Computed values

1. PdRu2Zn9 (P4/mmm): r2SCAN meta-GGA energy of formation -0.22 eV per atom